Within TM, Zr4Ti2BSb2 in Amm2 (remark: doubtful: it includes the strain energy of another functional's geometry) is found to have an enthalpy of formation of -0.7 eV per atom.
Iodine at the tellurium position (site 2 of 2) in Y3SnTe2 in C2/c (1 in 12) was studied in r2SCAN, where its N(E) within ~0.4 eV of EF equals 0.349 states/eV per atom.
Within N12, a (100)-oriented surface of Pt2Pd2Ni5 in C2/m (5.2 Å film) is found to have a N(E) within ~0.2 eV of EF of 1.686 states/eV per atom, a spin polarization around the Fermi energy of -46.75 % and a maximum atom-resolved spin moment of 0.688 μB.
Ni substituting for Au in LaAu2ZnAl2 in C2/m (1 in 8) was studied in PBEsol, where its ΔE_sub equals 0.5 eV.
The (010) surface of IrCo5 in Cm (7.6 Å film) was studied in r2SCAN (remark: doubtful: it includes the strain energy of another functional's geometry), where its surface energy σ equals 2.4 J/m^2.
Within PBEsol+DMFT, molybdenum at the niobium position in FeNbGe2 in P4/nmm (1 in 8) is found to have a largest long-lived d-shell local moment in the paramagnetic state of 1.943 μB and a max. d-shell μ_inst of 2.399 μB.
Sb substituting for As in a sheet of AsP (1 in 16) was studied in r2SCAN, where its ΔE_sub equals 0.2 eV.
The (100) surface of Ag2GaBS4 in I-4 (5.5 Å film) was studied in r2SCAN+rVV10, where its ionization energy equals 5.6 eV.